First-principles data

bare CoSi2(111), ending in a Si-Co-Si trilayer, surface Si atom (bonded to 3 Co and 3 Si, and to Al of the adsorbate; 0.1 Å below the adsorbate-free surface's top heavy atom) beside intact adsorbed AlMe3, coverage 0.91 per nm²; RPBE ΔSCF on r2SCAN+rVV10 geometries (remark: its lab check passed, but had no case like this; at best metastable, as a reacted form is lower); core-level Si 2p3/2 binding energy (from the Fermi level, calibrated to one measured line): 98.75 eV; core-level Si 2p3/2 binding-energy shift (relative to the substrate's own line): -0.75 eV
gas-phase reaction AsEt3 → AsEt2 + Et; a collision-limit estimate on CCSD(T)//PBE0-D3(BJ) (remark: not checked against measurements); log10 of an upper bound on the high-pressure rate constant in s⁻¹ (200 °C): -8.9; log10 of an upper bound on the high-pressure rate constant in s⁻¹ (300 °C): -3.8; log10 of an upper bound on the high-pressure rate constant in s⁻¹ (400 °C): -0.3
Si–C bond cleavage in Si(OH)3-C(SiH3)3 (SiC or SiCO cluster model) via acid hydrolysis with H3O⁺ in water, associative pathway, 3 additional explicit waters, etchant concentration 1 mol/L; r2SCAN-D4/SMD//B3LYP-D4 (remark: this method missed its lab check; a structure keeps a stray imaginary mode; probably too high, as the hydronium must stay beside the bond); Gibbs energy of the intermediate relative to the separated reactants (adduct, 25 °C): 88.8 kJ/mol
non-crystalline In-Zn oxide of metal composition In:Zn = 1:2, O atom (bonded to 1 In and 3 Zn; 3.94 Å from the defect) at an O vacancy (charge +2; the missing O was bonded to 3 In and 2 Zn; nearest metals Zn at 2.2 Å, In at 2.4 Å, In at 2.4 Å, Zn at 2.4 Å and In at 2.6 Å); DFT-r2SCAN (remark: such values missed their lab check; a learned potential made the glass); quadrupole coupling C_Q of ¹⁷O: 2.18 MHz; field-gradient asymmetry η: 0.86
non-crystalline HfO2 with 6.7 F atoms per square nanometre, ligand transfer F* + BCl3 → Cl* + BFCl2, which hands Cl to a top Hf atom (originally bonded to 5 F and 1 O), 1.19 nm^2 surface supercell; RPBE//r2SCAN+rVV10 (remark: not checked against measurements; one patch of a glass that a learned potential made; the surface is metastable, as it has a lower form); adsorption energy before reaction (negative if bound): -0.04 eV; reaction energy (from the separated reactants to the separated products): -0.24 eV; reaction energy (from the separated reactants to the adsorbed products, before desorption): -0.06 eV; desorption energy of the gaseous product: -0.17 eV
α-quartz silicon(IV) oxide (P3_221, #154), complex formed by a B-for-Si substitution and a P-for-Si substitution (B_Si–P_Si), charge 0, C1 symmetry, local vibrational mode: the 5th highest of 6, in a phonon gap; DFT-r2SCAN (remark: its lab check passed, but had no case like this); isotope shift of the harmonic wavenumber (¹⁰B in place of ¹¹B at the defect's B): 8.3 cm-1
hexafluorobutadiene adsorbed on hydroxylated monoclinic ZrO2(-111), with 4.5 bridging OH per nm², associative (non-dissociative) adsorption at 0.75 nm⁻²; rev-vdW-DF2//r2SCAN+rVV10 (remark: not checked against measurements); adsorption energy (negative if bound): -0.96 eV
perovskite SrTiO3 with 1 Hf for Ti in 4 formula units, (001) film clamped to the lattice of LaNiO3, space group P4, pseudocubic axes a ≤ b; r2SCAN+rVV10 (remark: not checked against measurements; for one orientation of the dopants); lattice constant a: 3.806 Å; lattice constant b: 3.806 Å; lattice constant c: 4.094 Å; volume per formula unit: 59.29 Å³; mean bond angle at the anions that join octahedra: 165.9 degrees